Simulation summary

Q: What does HSE give for AcAg2BSe2S2 in C2 (remark: doubtful)?
A: The ΔE_mix vs. I222 AcAg₂BS₄ and I222 AcAg₂BSe₄ is 4.079 meV atom⁻¹.